| formula | symmetry | system | theory | result |
|---|---|---|---|---|
| Al2Ga4P3Sb3 | Cm, monoclinic | point defect Ge_{Al} (next to 2 P and 2 Sb), substitution level 1/6 | r2SCAN meta-GGA | lattice parameter a 13.49 Å; unit-cell edge length b 4.120 Å; unit-cell edge length c 11.66 Å; ⟨d⟩ from the doped site to its 4 NNs 2.608 Å; ΔV_atom/V_atom 0.460 % |
| (100)-oriented Al2Ni surface | Immm, orthorhombic | 6.2 Å slab | HSE06 hybrid DFT | computed band gap 0.00 eV |